First-principles data

## amorphous InGaZnO4 of low density (5.24 g/cm³), O atom (bonded to 2 In and 1 Ga; 3.00 Å from the defect) at an O vacancy (charge +2; the missing O was bonded to 1 In and 2 Ga; nearest metals Ga at 1.9 Å, Ga at 2.2 Å, In at 2.7 Å, Ga at 3.2 Å and Zn at 3.5 Å)
r²SCAN results
remark: such values missed their lab check; a learned potential made the glass
¹⁷O C_Q: 5.54 MHz
asymmetry ηQ of the quadrupole coupling tensor: 0.27